Calculated properties

crystal & space group & system & theory & remark & result \\
\hline
Ag & - & (001) film, about 12 Å thick, with Pt for the outermost Ag & DFT (LDA) & - & electronic DOS in a window of about ±0.2 eV centered on the Fermi energy 0.656 states/eV per atom \\
epsilon-Au3In(100) surface & - & d_slab = 4.7 Å & DFT-PBE & - & electronic DOS in a window of about ±0.2 eV centered on the Fermi energy 0.370 states/eV per atom \\
orthorhombic FeNiB2 & Pmc2_1 & - & DFT-r2SCAN & doubtful & electronic DOS in a window of about ±0.2 eV centered on the Fermi energy 0.172 states/eV per atom \\
pyrite-type PdSe2(010) surface & - & d_slab = 6.3 Å & DFT-PBE & doubtful & electronic DOS in a window of about ±0.2 eV centered on the Fermi energy 0.255 states/eV per atom \\
1T-VTe2 & P-3m1 & sheet, number of layers: 5 & optB86b-vdW & - & electronic DOS in a window of about ±0.2 eV centered on the Fermi energy 0.729 states/eV per atom; electron spin polarization in an energy window around EF -4.36 %; highest spin magnetic moment among all atomic sites 0.588 μ_B \\
BP & - & (110) film, ≈8 Å thick, P → Sb substitution at the outermost P sites & DFT (LDA) & - & electronic DOS in a window of about ±0.2 eV centered on the Fermi energy 0.257 states/eV per atom \\
Hf2TiC3 & Immm & (010) surface, 4.5 Å film & WC & doubtful: the k-mesh, or the interpolation on it, may be too coarse & electronic DOS in a window of about ±0.2 eV centered on the Fermi energy 0.130 states/eV per atom \\
hexagonal HfVN2(11-20) surface & P-6m2 & d_slab = 8.9 Å & DFT (LDA) & - & electronic DOS in a window of about ±0.2 eV centered on the Fermi energy 0.643 states/eV per atom; electron spin polarization in an energy window around EF 23.59 %; highest spin magnetic moment among all atomic sites 1.380 μ_B \\
AlB2-type ScB2 & - & - & MS2 & - & electronic DOS in a window of about ±0.2 eV centered on the Fermi energy 0.285 states/eV per atom; mean Fermi speed 6.128 10⁵ m/s \\
rhombohedral NbSSe & R3m & sheet, number of layers: 4 & DFT-PBE & - & electronic DOS in a window of about ±0.2 eV centered on the Fermi energy 0.880 states/eV per atom \\
hexagonal RuPt(11-20) surface & P-6m2 & d_slab = 9.6 Å & vdW-DF-cx & - & electronic DOS in a window of about ±0.2 eV centered on the Fermi energy 1.554 states/eV per atom \\
hcp Mg & P63/mmc & (0001) surface, 10.3 Å film & DFT-PBEsol & doubtful & electronic DOS in a window of about ±0.2 eV centered on the Fermi energy 0.485 states/eV per atom \\